PET-OMat-S (machine-learned potential) run on α-WB (I41/amd), (110) surface, 6.7 Å film finished: specific surface energy = 2.3 J m⁻²
LDA run on breithauptite (NiSb), (10-10) slab, 10.3 Å film finished: specific surface energy = 1.3 J m⁻²
PW91 run on Zn2BVAs4 (I-4), (100) surface, 5.3 Å film (remark: doubtful: it includes the strain energy of another functional's geometry) finished: specific surface energy = 0.6 J m⁻²
PBEsol run on ScAlP2(11-20) (P3m1, no. 156), 4.0 Å film finished: specific surface energy = 0.8 J m⁻²
PBE run on CoGa3(100) (P4_2/mnm, no. 136), 15.7 Å film finished: specific surface energy = 1.5 J m⁻²
PBE run on TiMo2(010) (P2_1/m, no. 11), 8.8 Å film (remark: doubtful: it includes the strain energy of another functional's geometry) finished: specific surface energy = 2.6 J m⁻²
LDA run on In3GaTe2Se2(100) (C2, no. 5), 12.2 Å film (remark: doubtful: it includes the strain energy of another functional's geometry) finished: specific surface energy = 0.2 J m⁻²
PBE run on CaGaGeH(11-20) (P3m1, no. 156), 4.2 Å film finished: specific surface energy = 0.7 J m⁻²
MACE-MPA-0 (machine-learned potential) run on Ca2N(11-20) (R-3m, no. 166), 9.0 Å film finished: specific surface energy = 0.8 J m⁻²
PBEsol run on VMoN2(10-10) (P-3m1, no. 164), 7.2 Å film finished: specific surface energy = 2.4 J m⁻²
PBEsol run on hexagonal close-packed Mg(0001), 7.7 Å film finished: specific surface energy = 0.6 J m⁻²; vs expt.: Mg (P63/mmc): mean surface energy 0.79 J/m²
PBE run on Mg4Zn3O7(001) (C2/m, no. 12), 13.4 Å film finished: specific surface energy = 1.2 J m⁻²